Computed values

crystal  symmetry  theory  volume [Å³/atom]
ZrWSn2Se8  C2/m  DFT (PBEsol)  25.4
Sn2Au2InPd  No. 160  r2SCAN meta-GGA  22.5
Pd2Ta3  No. 139  HSE06 hybrid DFT  16.7
Zn3Al5  Cmmm  TM  15.2
Y3Ag2AuCu3In3  Imm2  PET-MAD-S 1.6 (machine-learned potential)  19.7
BiGaSe  No. 11  r²SCAN+D3(BJ)  29.7
NbGaBa2O6  No. 225  r2SCAN meta-GGA  13.1
Pb3CdTe4  P4/mmm  GFN1-xTB (tight binding)  29.9